Calculated properties

crystal & symmetry & system & theory & remark & result \\
\hline
Ti-Nb-Mo compound TiNbMo$_{6}$ & P4/mmm & neutral point defect Mo$_{Nb}$, simulation box of 32 atoms & DFT-r2SCAN & - & mean outward shift of the defect site's first shell of neighbours -0.021 Å; largest shift of a host atom 0.021 Å \\
Nb-Fe-Ga compound Nb$_{2}$FeGa$_{3}$ & P6$_{3}$/mmc & - & DFT-PBEsol & - & lowest optical phonon at the zone centre (negative if imaginary) 92.59 cm⁻¹ \\
yttrium scandium hafnium carbide (YSc$_{2}$Hf$_{3}$C$_{6}$) & C2/m & - & PET-OMAD-S (machine-learned potential) & - & formation energy -0.59 eV per atom \\
Ta-V-Cu compound TaVCu & Cmmm & - & DFT-r2SCAN & - & density 11.37 g/cm³; mean distance to the nearest neighbour 2.634 Å; lattice constant a 4.035 Å; lattice constant b 12.62 Å; lattice constant c 3.388 Å; mean distance from V to its 14 nearest neighbours 2.851 Å \\
SiBi$_{3}$S$_{6}$ & Cmc2$_{1}$ & point defect Sb$_{Si}$, 1/4 substitution & DFT-r2SCAN & - & substitution energy 0.47 eV \\
GaAl$_{3}$PAs$_{3}$ & P3m1 & neutral point defect Cu$_{i}$, 32-atom simulation cell, with respect to the elemental phases & DFT-r2SCAN & - & formation energy 2.08 eV \\
calcium nickel arsenide (Ca$_{6}$NiAs$_{2}$) & P$\bar{6}$2m & (10$\bar{1}$0) surface, 20.4 Å thick film & DFT-r2SCAN & - & work function 2.45 eV \\
Ga$_{4}$Al$_{2}$N$_{5}$P & Cm & neutral point defect V$_{Ga}$ (site 3 of 4), 36-atom simulation cell, with respect to the elemental phases & AM05 & doubtful: it includes the strain energy of another functional's geometry & formation energy 4.42 eV \\
lanthanum nickel aluminum germanide (LaNiAl$_{4}$Ge$_{2}$) & R$\bar{3}$m & neutral point defect V$_{La}$, 32-atom simulation cell, with respect to the elemental phases & DFT-PBEsol & - & formation energy 4.05 eV \\
RuAgO4 & P-1 & (010) surface, 4.8 Å film & DFT-r2SCAN & - & work function 5.58 eV \\
YAgAl4Ge2 & R-3m & (11-20) surface, 10.5 Å film & DFT-HSE06 & - & work function 4.31 eV \\
SiBiTe$_{3}$ & - & neutral point defect Si$_{Bi}$ in a sheet, simulation box of 30 atoms & HISS & - & electron affinity 5.16 eV \\
barium lanthanum silver sulfide (BaLaAgS$_{3}$) & P2$_{1}$/m & - & DFT-PBEsol & - & hole mass (harmonic mean over directions) 0.691 m_e; shear modulus (Hill average) 31.46 GPa; Young's modulus (Hill average) 81.03 GPa; Poisson's ratio (Hill average) 0.288; longitudinal speed of sound in a polycrystal 4.394 km/s \\
Ca-Y-Au compound CaY$_{2}$Au$_{3}$ & P4/mmm & (110) surface, 10.1 Å thick film & DFT-r2SCAN & - & mean distance to the nearest neighbour 2.960 Å; distance between the film's outermost nuclei 7.668 Å; shortest distance between two atoms 2.896 Å \\
radium iodide (RaI$_{4}$) & P$\bar{1}$ & (100) surface, 11.6 Å thick film & DFT-HSE06 & - & calculated band gap 2.58 eV \\
gold copper germanide (Au$_{5}$Cu$_{4}$Ge) & P4/mmm & (101) surface, 12.2 Å thick film & DFT-r2SCAN & - & work function 4.65 eV \\